copper palladium oxide CuPdO2 (P2/m, #10) / r²SCAN+U / density: 7.17 g cm⁻³
TiNbVAl (F-43m) / r2SCAN / density: 5.59 g cm⁻³ / formation energy ΔEcp relative to the most competing phases: 34 meV/atom / cohesive energy: 5.13 eV atom⁻¹ / DOS at the Fermi level: 0.33 per eV per atom; vs experimental value: TiNbVAl (bcc, Im-3m): density 5.5 g/cm³
W2SiO6 (P-3m1) / r2SCAN / density: 6.97 g cm⁻³ / formation energy ΔEcp relative to the most competing phases: 79 meV/atom / cohesive energy: 6.51 eV atom⁻¹
gold tantalum selenide AuTaSe (P4/nmm, #129) / r²SCAN+rVV10 / density: 13.39 g cm⁻³ / formation energy ΔEcp relative to the most competing phases: 168 meV/atom / cohesive energy: 5.31 eV atom⁻¹ / DOS at the Fermi level: 0.56 per eV per atom
TiTeF8 (P21/c) / r²SCAN+rVV10 / density: 3.95 g cm⁻³ / formation energy ΔEcp relative to the most competing phases: -14 meV/atom / cohesive energy: 4.43 eV atom⁻¹
lanthanum hafnium oxide LaHfO (Pbcm, #57) / r2SCAN / density: 9.45 g cm⁻³ / formation energy ΔEcp relative to the most competing phases: 80 meV/atom / cohesive energy: 6.34 eV atom⁻¹ / DOS at the Fermi level: 0.61 per eV per atom
CaCeBiAuO6 (P2/m, #10) / PBEsol / density: 8.00 g cm⁻³ / formation energy ΔEcp relative to the most competing phases: 47 meV/atom
yttrium copper nickel sulfide YCuNiS4 (P-1, #2) / r²SCAN+rVV10 / density: 4.21 g cm⁻³ / formation energy ΔEcp relative to the most competing phases: 105 meV/atom / cohesive energy: 4.70 eV atom⁻¹ / DOS at the Fermi level: 0.19 per eV per atom
LaTeSO6 (C2/m, #12) / r²SCAN+rVV10 / density: 4.82 g cm⁻³ / formation energy ΔEcp relative to the most competing phases: 75 meV/atom / cohesive energy: 5.09 eV atom⁻¹
MgGe2Se5 (P-1) / r²SCAN+rVV10 / density: 4.57 g cm⁻³ / formation energy ΔEcp relative to the most competing phases: 88 meV/atom / cohesive energy: 3.45 eV atom⁻¹
Cu2PSe4 (I-42m, #121) / r²SCAN+rVV10 / density: 5.12 g cm⁻³ / cohesive energy: 3.40 eV atom⁻¹ / DOS at the Fermi level: 0.944 per eV per atom
Cd2AsSe4F (P1, #1) / r²SCAN+rVV10 / density: 4.98 g cm⁻³ / formation energy ΔEcp relative to the most competing phases: 52 meV/atom / cohesive energy: 2.91 eV atom⁻¹
magnesium chromium carbide Mg2Cr5C3 (P21/m, #11) / r2SCAN / density: 4.88 g cm⁻³
BaZrSeS2 (Pnma, #62) / r²SCAN+rVV10 / density: 4.90 g cm⁻³ / formation energy ΔEcp relative to the most competing phases: 3 meV/atom / cohesive energy: 5.51 eV atom⁻¹
CoO (Cccm) / HSE06 / density: 5.63 g cm⁻³ / formation energy ΔEcp relative to the most competing phases: 240 meV/atom; vs experimental value: CoO (Fm-3m): density 6.44 g/cm³ (single crystal, 298 K)
vanadium molybdenum oxide VMoO5 (P4/n, #85) / r2SCAN / density: 4.00 g cm⁻³ / formation energy ΔEcp relative to the most competing phases: 2 meV/atom / cohesive energy: 5.82 eV atom⁻¹
Ca4Ni3CoSi8O24 (P2) / r²SCAN+U / density: 3.79 g cm⁻³ / formation energy ΔEcp relative to the most competing phases: 0 meV/atom
zircon-type ScPO4 (I41/amd, #141) / r2SCAN / density: 3.69 g cm⁻³ / formation energy ΔEcp relative to the most competing phases: -151 meV/atom / cohesive energy: 6.29 eV atom⁻¹; vs experimental value: density 3.7 g/cm³ (tetragonal)
Te2SO3 (P21, #4) / r²SCAN+rVV10 / density: 4.77 g cm⁻³ / formation energy ΔEcp relative to the most competing phases: 46 meV/atom / cohesive energy: 3.63 eV atom⁻¹
Pb2F3 (Pmc21) / r²SCAN+rVV10 / density: 9.02 g cm⁻³ / formation energy ΔEcp relative to the most competing phases: 22 meV/atom / cohesive energy: 4.08 eV atom⁻¹ / DOS at the Fermi level: 0.05 per eV per atom
SrMg3In (Pnma) / r2SCAN / density: 3.19 g cm⁻³ / formation energy ΔEcp relative to the most competing phases: 67 meV/atom / cohesive energy: 2.06 eV atom⁻¹ / DOS at the Fermi level: 0.58 per eV per atom
Mo2ReC3 (P-62m) / r2SCAN / density: 11.25 g cm⁻³ / formation energy ΔEcp relative to the most competing phases: 18 meV/atom / cohesive energy: 7.05 eV atom⁻¹ / DOS at the Fermi level: 0.24 per eV per atom
mercury beryllium oxide HgBe3O4 (I-4m2, #119) / r²SCAN+rVV10 / density: 6.61 g cm⁻³ / formation energy ΔEcp relative to the most competing phases: 170 meV/atom / cohesive energy: 5.18 eV atom⁻¹
nickel cobalt telluride NiCoTe3 (C2/m, #12) / r²SCAN+rVV10 / density: 8.00 g cm⁻³ / formation energy ΔEcp relative to the most competing phases: 29 meV/atom / cohesive energy: 3.67 eV atom⁻¹ / DOS at the Fermi level: 0.40 per eV per atom